the dissociation of adsorbed CH<sub>3</sub>CH(CH<sub>3</sub>)O into adsorbed CH<sub>3</sub>CHCH<sub>3</sub> and O on the N/Ti-terminated TiN(100) surface was studied in RPBE//rev-vdW-DF2 (remark: not checked against measurements), where its reaction energy (each species adsorbed separately) equals 0.31 eV. Within r2SCAN+rVV10//rev-vdW-DF2, the dissociation of adsorbed CH<sub>3</sub>CCH into adsorbed CH<sub>2</sub>CCH and H on the Hf/N-terminated HfN(100) surface (remark: not checked against measurements) is found to have a reaction energy (each species adsorbed separately) of -0.33 eV. the reaction cyclo[C(CHCH3)CH(O)CHCHCH]* → cyclo[C(CHCH2)CH(O)CHCHCH]* + H* on Rh(100) was studied in r2SCAN+rVV10//rev-vdW-DF2 (remark: not checked against measurements), where its reaction energy (each species adsorbed separately) equals -0.43 eV. CCCH(O)O* → CCCHO* + O* on Ir(100) was studied in r2SCAN+rVV10//rev-vdW-DF2 (remark: not checked against measurements), where its reaction energy (each species adsorbed separately) equals -0.78 eV.